Calculated properties

Formula	Space group	System	Method	Formation energy per atom [eV atom⁻¹]
Ni16Si8C	P-1	spin polarisation off	r2SCAN	-0.4
Hf11N15	C2/m	-	r2SCAN	-1.7
MgP4O11	P-1	-	r²SCAN+rVV10	-2.4
TiTaO3F3	Pnma	-	r²SCAN+rVV10	-3.4